Q: What does G0W0@ωB97X-D3(BJ)//ωB97X-D3(BJ) give for gaseous InCp (name: (cyclopentadienyl)indium) (remark: not checked against measurements)?
A: The binding energy of occupied level 8 (counted from the highest, with levels of like energy grouped) is 22.2 eV, the binding energy of occupied level 9 (counted from the highest, with levels of like energy grouped) is 23.6 eV, the binding energy of occupied level 10 (counted from the highest, with levels of like energy grouped) is 23.6 eV and the binding energy of occupied level 11 (counted from the highest, with levels of like energy grouped) is 26.7 eV.